The reaction O-MoCl4* + HCOOH → O-MoCl3(O2CH)* + HCl (co-reactant's ligand exchange; following O-H* + MoCl5 → O-MoCl4* + HCl; the grafted Mo is bonded to one O of the surface) on α-cristobalite SiO2(101) with 4.9 single silanols per nm² (1.63 nm² cell) was studied in r²SCAN+rVV10, where its d(Mo-O) of the new bond, product equals 2.09 Å.